{"compound": "ThFeAl", "space_group": "Imma", "method": "DFT (r2SCAN)", "G [GPa]": 54, "elastic modulus (E) [GPa]": 134}